* bare TiN(100) slab, diethylzinc adsorbed on a full inhibitor layer of butanethiol (bound by BuSH → C4H9S* + ½ H2; 5.6 per nm²), less one molecule per cell,, surface cell area 1.78 nm²: rev-vdW-DF2//r²SCAN+rVV10 (remark: not checked against measurements; the reference layer relaxed to a lower form) non-dissociative adsorption energy (negative if bound) -0.43 eV
* amorphous HfO2 with 6.7×10¹⁴ OH/cm², reaction O-H* + HfCl4 → O-HfCl3* + HCl at a full inhibitor layer of 1,2-ethanedithiol (bound by ethanedithiol + OH* → C2H5S2* + H2O; 3.3 per nm²), in-plane cell area 1.19 nm², pressure of the gas 10 Pa: transition-state theory on rev-vdW-DF2//r²SCAN+rVV10 (remark: not checked against measurements; an unconfirmed saddle; one patch of a glass that a learned potential made; the separated products may be too high; with estimated vibrations) log10 of the site-normalised net rate (s⁻¹) at 150 °C, parallel reactions not considered -4.1, log10 of the site-normalised net rate (s⁻¹) at 250 °C, parallel reactions not considered -3.5, log10 of the site-normalised net rate (s⁻¹) at 350 °C, parallel reactions not considered -3.2
* O-Ru(cymene)(chd·H)*-decorated amorphous SiO2 (4.1 OH per nm²), made by O-H* + Ru(cymene)(chd) → O-Ru(cymene)(chd·H)*, reaction Ru(cymene)(chd·H)* + H2 → RuH(cymene)* + chd·H2, surface cell area 1.45 nm²: ωB97M-V//r²SCAN+rVV10 (remark: not checked against measurements; a higher saddle may lie on the way; a lower path may exist; a structure isn't fully relaxed; one patch of a glass that a learned potential made; the precursor's own reaction is doubtful; the slab has a lower form) activation barrier from the adsorbed state 1.60 eV, apparent activation energy relative to the separated reactants 1.42 eV
* clean (111) surface of copper, reaction Si(OH)(OtBu)3 → C12H27O4Si* + H* (by C-H scission; Si(OH)(OtBu)3 = tris(tert-butoxy)(hydroxy)silane), surface cell area 1.48 nm²: optB88-vdW//r²SCAN+rVV10 (remark: r2SCAN+rVV10 missed its lab check on barriers) activation barrier from the adsorbed state 1.65 eV, apparent activation energy relative to the separated reactants 0.43 eV
* bare Ru(0001), bis(ethylcyclopentadienyl)ruthenium adsorbed on a full inhibitor layer of butyltrihydroxysilane (bound by Si(nBu)(OH)3 → SiC4H11O3* + ½ H2; 5.1 per nm²), 1.57 nm² cell: rev-vdW-DF2//r²SCAN+rVV10 (remark: not checked against measurements) non-dissociative adsorption energy (negative if bound) -0.60 eV
* bare W(110), reaction Hf(NMe2)4 → Hf(NMe2)3* + NMe2* (Hf(NMe2)4 = tetrakis(dimethylamido)hafnium) at a full inhibitor layer of butanethiol (bound by BuSH → C4H9S* + ½ H2; 6.1 per nm²), 1.48 nm² cell, gas at 10 Pa: transition-state theory on r²SCAN+rVV10 (remark: not checked against measurements; from a constrained structure, not a true saddle; with estimated vibrations) log₁₀ of the Arrhenius prefactor for the surface reaction starting from the adsorbed state, in s⁻¹, at 250 °C 8.2, log10 k_fwd (k_fwd in s⁻¹, adsorbed reactant) at 250 °C -76.0